Computed values

Formula, Symmetry, Case, Method, Remark, Result, experimental value
monoclinic In2GaAlSb4(010) surface, "Cm, #8", 9.1 Å film, r2SCAN+D3(BJ), -, VBM depth below vacuum 4.87 eV, -
trigonal Pt2S2SeTe, "P3m1, #156", "nanosheet, 1 layer", PBE+D3(BJ), -, computed band gap Eg 0.34 eV, -
HfPdSi, Pnma, "(001) surface, 11.3 Å film", DFT (PBEsol), -, average nearest-neighbor distance 2.553 angstrom; geometric slab thickness excluding atomic radii 9.903 angstrom; minimum atomic pair distance r_min 2.438 angstrom, -
chalcopyrite ZnGeP2, I-42d, "(110) surface, 3.9 Å film", HSE06@PBE, -, conduction band minimum below the vacuum level 4.16 eV, ZnGeP2 (I-42d): electron affinity 3.58 eV
hexagonal PbZnS2, "P6_3mc, #186", "Bi_Pb defect, 1 in 8", rev-vdW-DF2, -, substitutional energy 1.04 eV, -
trigonal MgHgSeTe, "P3m1, #156", "O_i⁰ defect, 36-atom cell, from the pure elements", DFT (PBEsol), -, E_f -1.55 eV, -
β-Cu2HgI4(101) surface, -, 11.1 Å film, DFT (LDA), doubtful: it includes the strain energy of another functional's geometry, surface formation energy 0.18 J m-2, -
TaTiO4, Cmmm, "(010) surface, 13.6 Å film", DFT (PBE), -, surface formation energy 0.41 J m-2, -